| compound | space group | system | functional | remark | result |
|---|---|---|---|---|---|
| SF4(ads) on clean W(110) | - | associative (non-dissociative) adsorption at 0.88 nm⁻² | r2SCAN+rVV10 | at best metastable, as a reacted form is lower in r2SCAN+rVV10 | min. d(F–W), adsorbate F to surface W 2.31 Å; largest change in sulfur-fluorine bond length on adsorption 0.145 Å |
| W_4/α-cristobalite SiO2(101), F coverage 4.9 per nm² | - | lowest-energy structure found, unreacted with the surface | HSE06+D3(BJ)//r2SCAN+rVV10 | the same calculation in r2SCAN+rVV10 missed its lab check; a much lower form may have been missed; rests on an intact structure that is metastable against reacting with the surface | per-atom dissociation energy of the supported cluster into isolated adatoms 3.17 eV; E_bind per atom, free-atom reference (positive = stable) 3.52 eV; dissociation energy into adsorbed 2-atom and 2-atom clusters 5.33 eV |
| the third intermediate in the aqueous cleavage of the Si-O bond of Si(OSiH3)2Cl-OSiH3 (a cluster model of SiO2) by water | - | 3 further explicit waters, in pure water, associative path; at this point: adduct | ωB97M-V/SMD//B3LYP-D4 | - | Wiberg bond order between the central Si and the leaving O 0.41; intrinsic atomic orbital (IAO) charge on the Si center 1.78 e; IAO-derived partial atomic charge on the O being displaced -0.85 e |
| F_O defect in amorphous InGaZnO4 with a low mass density of 4.75 g cm⁻³ | - | O site, host d(O–Zn) = 1.95, 2.00, 2.05 Å and d(O–In) = 2.06 Å, EF = E_CBM, μ = ½E(F2) and ½E(O2) | HSE06 (relaxed in HSE06) | a learned potential made the glass; not checked against measurements; one site in one model | formation energy of the defect in the +1 charge state -1.05 eV; formation energy of the defect in the -1 charge state 0.65 eV |
| gas-phase dissociative ionization e⁻ + C7F8 → C7F7⁺ (SMILES F[C](F)c1c(F)c(F)c(F)c(F)c1F) + F + 2 e⁻ | - | parent molecule: octafluorotoluene | B2GP-PLYP-D3(BJ)//ωB97X-D3(BJ) | this method's mean absolute error is over its lab check's limit | 0 K thermochemical threshold energy 12.45 eV |
| reaction 3 Ir(CH2CHCH2)3(g) + 5 SiH3N(CH3)2(g) → Ir3Si5(s) + 32/3 CH3CHCH2(g) + 5 HCN(g) + 21/2 H2(g) | - | - | rev-vdW-DF2 | this method missed its lab check, putting depositions too far uphill | ΔE_elec of reaction 0.07 eV; ΔrG at 200 °C, pi = 1 bar for every gas -14.17 eV; ΔrG at 300 °C, pi = 1 bar for every gas -16.79 eV; ΔrG at 400 °C, pi = 1 bar for every gas -19.40 eV |
| PtAl2 | Fm-3m | fluorite-type structure, in tension along [111], other stresses relaxed | r2SCAN meta-GGA | past the first instability in r2SCAN | transverse strain perpendicular to the loading direction and to [1-10] at 32.5% tensile strain -8.8 %; transverse strain perpendicular to the loading direction and to [1-10] at 35% tensile strain -9.0 %; transverse strain perpendicular to the loading direction and to [1-10] at 37.5% tensile strain -9.1 % |
| Pbcn Hf0.5Zr0.5O2 (001) slab in vacuum (6 cation layers) | - | indices based on a 5.0 × 5.7 × 5.2 Å unit cell, layered Hf/Zr ordering, bare surfaces | PBEsol on r2SCAN+rVV10 geometries | not checked against measurements | specific surface energy (mean of both faces) 1.60 J m⁻²; relative energy with the bulk monoclinic (P21/c) phase set to zero 614.4 meV per cation; bulk energy difference ΔE, parent phase minus monoclinic (P21/c) phase 146.6 meV per cation; magnitude of the vacuum-level step across the film 0.00 eV |
| β-silicon nitride | - | N on the Si site (N_{Si}), most stable configuration of each charge state | HSE06 hybrid DFT | the supercell may bias an open shell's anisotropy; not checked against measurements | defect level E(+1/0) − Ev, hydrostatic strain with ΔV/V₀ = -1.5% 1.313 eV; defect level E(+1/0) − Ev, hydrostatic strain with ΔV/V₀ = +1.5% 1.050 eV; ε(+1/0) − E_VBM at -2% biaxial (001) strain 1.195 eV; ε(+1/0) − E_VBM at +2% biaxial (001) strain 1.172 eV; CTL (+1/0) from the valence band edge at -1% strain, [100] uniaxial loading, most favourable orientation 1.150 eV; CTL (+1/0) from the valence band edge at +1% strain, [100] uniaxial loading, most favourable orientation 1.169 eV |
| orthorhombic AlCu3 | Pmmn, #59 | vacancy-mediated Al self-diffusion jump, migration vector (-0.5, -0.5, -0.33) in lattice coordinates, length 3.63 Å, a < b setting | PBEsol + a wind-force scattering model | the same calculation in r2SCAN missed its lab check | electron-wind coefficient K = Z*_wind ρ for current along the jump (negative for a push along the electron flow) -71 uOhm cm |
| MgO | Fm-3m | N on O's site, neutral, 1 unpaired electron | r2SCAN meta-GGA | - | shortest N–Mg distance around N (×6) 2.13 Å; N–Mg stretching force constant for the 6 nearest Mg neighbors 3.1 eV/Å² |
| orthorhombic LaPtSi2 | Cmcm, #63 | r2SCAN cell and atomic positions, with b > a > c | r2SCAN + SOC | - | ⟨vF⟩ 6.76 ×10⁵ m/s |
| reaction Ir(EtCp)(cod)* + H* → Ir(cod)* + EtCpH* on Ir(111) | - | EtCpH: 1-ethylcyclopentadiene, cod: 1,5-cyclooctadiene | harmonic transition-state theory on r2SCAN+rVV10//rev-vdW-DF2 | the same calculation in rev-vdW-DF2 missed its lab check on barriers; the path may rise further; only an estimate, as no saddle converged | common logarithm of the rate constant of the forward reaction in s⁻¹ per site, at 200 °C and unit coverages 3.7; common logarithm of the rate constant of the forward reaction in s⁻¹ per site, at 300 °C and unit coverages 5.1; common logarithm of the rate constant of the forward reaction in s⁻¹ per site, at 400 °C and unit coverages 6.1; base-10 logarithm of the per-site reverse rate constant in s⁻¹ at 300 °C and unit coverages -17.3 |
| *NH2 → *NH + *H over Co(0001) | - | - | harmonic transition-state theory on optB88-vdW//rev-vdW-DF2 | the same calculation in rev-vdW-DF2 missed its lab check on barriers | log10 k_fwd (s⁻¹) at 200 °C 6.6; log10 k_fwd (s⁻¹) at 300 °C 7.7; log10 k_fwd (s⁻¹) at 400 °C 8.5; base-10 logarithm of the per-site reverse rate constant in s⁻¹ at 300 °C and unit coverages 3.5 |
| gaseous Mn(O2CH) | - | name: (formato)manganese | ωB97M-V//ωB97X-D3(BJ) | the quintet is spin-contaminated, so the true gap may differ much | relative electronic energy of the quintet state (septet = 0) 0.35 eV |
| amorphous In-Ga oxide (In:Ga = 1:2) | - | O vacancy (charge +1; the missing O was bonded to 3 Ga; nearest metals Ga at 2.0 Å, Ga at 2.1 Å, Ga at 2.4 Å, Ga at 2.8 Å and Ga at 3.3 Å) | LAK on r2SCAN geometries | not checked against measurements; a learned potential made the glass; this form is never the stable one in HSE06 | square root of the second central moment of the full EPR spectrum due to In, Ga and H hyperfine interactions 70.8 mT; root-mean-square width of the entire electron spin resonance spectrum arising from indium, gallium and hydrogen hyperfine interactions (neglecting the nucleus that broadens it most) 34.0 mT; fractional spin participation ratio in a supercell of approximately 180 atoms 0.047 |
| clean AlN(10-10) | - | C atom (bonded to 3 H and Si; C-Si 1.87 Å) of intact adsorbed SiMe2(NMe2)2, at a coverage of 1.08/nm² | PBEsol ΔSCF on r2SCAN+rVV10 geometries | its lab check passed, but had no case like this; at best metastable, as a reacted form is lower | C 1s core ionization energy (relative to the vacuum level of the surface with no adsorbate, calibrated using one experimental peak) 290.76 eV |
| Mg-Ta co-doped wurtzite AlN with 16.7% Mg and 8.33% Ta on the cation sites | - | (0001)-oriented film at +3% biaxial strain, single Al36Mg8Ta4N48 special quasirandom structure | DFT (PBEsol) | not checked against measurements | stiffened longitudinal acoustic velocity along c 7.91 km s⁻¹ |
| CCN(ads) → C2(ads) + N(ads) on Al-terminated θ-phase CuAl2(001) | - | - | r2SCAN+rVV10//rev-vdW-DF2 | the same calculation in rev-vdW-DF2 missed its lab check | forward barrier Ea,fwd, referenced to the adsorbed reactant 1.83 eV |
| amorphous Al2O3 with 7.2 OH per 100 Å² of surface | - | full inhibitor layer of bis(dimethylamino)dimethylsilane (bound by SiMe2(NMe2)2 + H* → SiC4H12N* + C2H7N), grafting density 1.8 molecules/nm², 1.11 nm² simulation cell | ωB97M-V//r2SCAN+rVV10 | r2SCAN+rVV10 missed its lab check on layers' densities and losses; one patch of a glass that a learned potential made; the full layer is bonded otherwise than a lone molecule; the slab has a lower form | mean reaction energy per molecule -1.36 eV; ΔEr of re-attaching the weakest-held molecule -1.36 eV |
| gaseous MoF5(NCO) | - | name: pentafluoro(isocyanato)molybdenum | binary-encounter-Bethe (BEB) theory on Hartree-Fock orbitals with an ωB97M-V threshold | not checked against measurements; Hartree-Fock's electronic state may differ from DFT's | maximum total EI cross section 11.4 Å²; electron energy at the ionization cross section maximum 118 eV |
| otherwise H-covered Si(001)-(2×1) with SB steps (rebonded) | - | reaction P(SiH3)3(g) → P(SiH3)2* + SiH3* (dissociative adsorption) at two neighbouring rebonded atoms at a step's foot (bare Si and bare Si), cell cross-section 4.73 nm² parallel to the surface | r2SCAN+rVV10 | - | change in activation energy on including ZPE, with the adsorbed state as the initial state -0.03 eV; zero-point correction to ETS, with the separated reactants as the zero of energy 0.02 eV; ZPE correction to the adsorption energy of the unreacted adsorbed state 0.04 eV; ZPE correction to the reaction energy, separated reactants → product 0.04 eV |
| Au2ScAl | Fm-3m | averaged over orientations, single crystal with fully diffuse surfaces | r2SCAN + a Boltzmann size-effect model | not checked against measurements; its bulk resistivity comes from a calculation that missed its lab check; the phonons aren't converged; the lattice has imaginary phonons at 295 K in one or more functionals | electrical resistivity at T = 295 K for a square cross-section interconnect line with 5 nm width 63.6 uOhm cm; electrical resistivity at T = 295 K for a square cross-section interconnect line with 10 nm width 52.5 uOhm cm; electrical resistivity at T = 295 K for a square cross-section interconnect line with 20 nm width 47.2 uOhm cm; electrical resistivity at T = 295 K for a square cross-section interconnect line with 50 nm width 44.3 uOhm cm |
| gas-phase dissociative electron attachment e⁻ + Si(tBu)F3 → SiF3⁻ + tBu | - | - | B2GP-PLYP-D3(BJ)//ωB97X-D3(BJ) | not checked against measurements | 0 K thermochemical threshold energy 1.55 eV |